Formula & Symmetry & Case & expt. & Theory & Remark & CBM effective mass [mₑ] \\
\hline
Ag3In2BiO6 & C2/m & - & - & DFT-PBEsol & - & 0.98 \\
Mg3ZnCd2S3Se3 & P31m & - & - & DFT-PBEsol & - & 0.15 \\
hexagonal Cs3K3ZnSe4 & P63mc, hexagonal & - & - & DFT-PBE & - & 0.30 \\
Sc3In2N5 & I4/mmm & - & - & DFT-PBE & doubtful: the gap is so narrow that the bands may be inverted & 0.25 \\
tetragonal Cd3F2Br4 & I4/mmm, tetragonal & - & - & DFT (LDA) & - & 0.24 \\
tetragonal GeS2 (germanium disulfide) & P42/nmc, tetragonal & - & - & PBE+D3(BJ) & - & 0.22 \\
rhombohedral ordered La2Hf1.5Zr0.5O7 & R-3m, rhombohedral & - & - & DFT-PBE & doubtful & 2.71 \\
monoclinic ordered Sb2S1.5Te1.5 & Cm, monoclinic & freestanding sheet, 2L & - & DFT (LDA) & doubtful: the gap is so narrow that the bands may be inverted & 0.13 \\
monoclinic ordered Sn0.1Ge0.1Si0.8C & Pm, monoclinic & - & - & DFT-PBEsol & doubtful & 0.37 \\
Al3GaAs3Sb & Pm & - & - & DFT (LDA) & doubtful & 0.16 \\
ilmenite CdSnO3 & R-3 & - & - & DFT-r2SCAN & - & 0.20 \\
Sn8Se5S3 & Cm & - & - & DFT (LDA) & - & 0.20 \\
monoclinic ordered Cd0.375Mg0.625S0.625Se0.375 & Cm, monoclinic & - & - & mBJ & - & 0.30 \\
monoclinic InGa2Se2S & Cm, monoclinic & - & - & DFT-PBE & - & 0.12 \\
tetragonal LaSiGeTaO8 & I-4m2, tetragonal & - & - & DFT-PBEsol & doubtful & 2.00 \\
alpha-platinum dioxide & P-3m1, trigonal & - & - & LDA (VWN) & - & 0.87 \\
triclinic ordered GeSe1.5S0.5 & P1, triclinic & - & - & optB88-vdW & - & 0.34 \\
orthorhombic ordered BiOI0.5Br0.5 & Pmn21, orthorhombic & - & - & DFT (LDA) & - & 0.52 \\
α-quartz silica & P3221, trigonal & - & SiO2 (amorphous): electron mass = 0.5 m_e (film, tunnelling effective mass, thermally grown thin oxide, Fowler-Nordheim tunnelling) & DFT (LDA) & - & 0.50 \\
LuNbO4 & P21 & - & - & DFT-PBEsol & - & 1.97 \\
triclinic SnGe2S2O4 & P1, triclinic & - & - & DFT-PBEsol & - & 0.32 \\
cubic Rb4MoS4 & P-43m, cubic & - & - & DFT-PBE & doubtful & 1.01 \\
monoclinic ordered Hf0.5Zr0.5Se2 & C2/m, monoclinic & freestanding sheet, 2L & - & PBE+D3(BJ) & doubtful & 0.32 \\
SnGeS4 & I41/a & sheet, 3 layers & - & PBE+D3(BJ) & - & 0.23 \\
monoclinic ordered SnGeTe1.5S1.5 & P21, monoclinic & - & - & optB88-vdW & - & 0.44 \\
PbFCl-type SrFI & - & freestanding sheet, 1-layer slab & - & PBE+D3 & - & 0.38 \\
orthorhombic In3AlGa2P2As4 & C222, orthorhombic & - & - & DFT-PBE & doubtful: the gap is so narrow that the bands may be inverted & 0.03 \\
Ca6As3Br2Cl & P31m & - & - & DFT-PBEsol & - & 0.29 \\
cubic Ti4CoIr3Sb4 & P-43m, cubic & - & - & DFT-r2SCAN & - & 0.71 \\
trigonal ordered K1.5Na0.5TeO3 & P-3, trigonal & - & - & SCAN & - & 1.17 \\
Li9Bi2Sb & Immm & - & - & DFT-PBEsol & doubtful & 0.36 \\
YNbO4 & P2/c & - & - & DFT-PBE & - & 1.80 \\